First-principles data

At the r2SCAN+U level, hexagonal CrCl3 (No. 193) shows a density of 2.57 g/cm³ and an energy above competing phases of 39 meV/atom. When CrCl3 (hexagonal) is measured, the density is 2.87 g/cm³ (298 K).

At the DFT (r2SCAN) level, thoreaulite (SnTa2O6) shows a density of 8.20 g/cm³, an energy above competing phases of -28 meV/atom and a cohesive energy of 6.77 eV/atom.

At the DFT (r2SCAN) level, chalcopyrite CuAlSe2 shows a density of 4.77 g/cm³, an energy above competing phases of -37 meV/atom and a cohesive energy of 3.89 eV/atom. Measurements on it find a density of 4.7 g/cm³ (chalcopyrite).

According to DFT (r2SCAN), K2Ni3Te4 (R-3m) has a density of 4.73 g/cm³, an energy above competing phases of 32 meV/atom and a cohesive energy of 3.26 eV/atom.

At the r2SCAN+rVV10 level, orthorhombic Tl2MnCr2O6 (No. 62) shows a density of 7.66 g/cm³, an energy above competing phases of 2 meV/atom and a cohesive energy of 4.89 eV/atom.

According to DFT (r2SCAN), tetragonal ThCoSi3 (No. 107) has a density of 7.63 g/cm³, an energy above competing phases of -20 meV/atom, a cohesive energy of 5.57 eV/atom and a states at Fermi level of 0.31 per eV per atom.

At the r2SCAN+rVV10 level, tetragonal Na4O(OH)2 (No. 139) shows a density of 2.09 g/cm³, an energy above competing phases of 54 meV/atom and a cohesive energy of 3.36 eV/atom.

At the DFT (r2SCAN) level, orthorhombic Cs2RbOsO6 (No. 42) shows a density of 5.36 g/cm³ and a cohesive energy of 4.15 eV/atom.

According to r2SCAN+rVV10, monoclinic CuTiF4 (No. 14) has a density of 4.19 g/cm³, an energy above competing phases of 246 meV/atom and a cohesive energy of 4.89 eV/atom.

At the DFT-PBE level, cubic Li4In3I13 (No. 215) shows a density of 1.93 g/cm³, an energy above competing phases of 46 meV/atom and a cohesive energy of 2.30 eV/atom.

At the DFT (r2SCAN) level, tetragonal LaZrGe (No. 139) shows a density of 6.44 g/cm³, an energy above competing phases of 32 meV/atom, a cohesive energy of 5.25 eV/atom and a states at Fermi level of 0.61 per eV per atom.

According to r2SCAN+rVV10, AgBiTe2 (P212121) has a density of 7.65 g/cm³, an energy above competing phases of 44 meV/atom and a cohesive energy of 2.83 eV/atom. When AgBiTe2 (phase not stated) is measured, the density is 8.14 g/cm³ (X-ray density).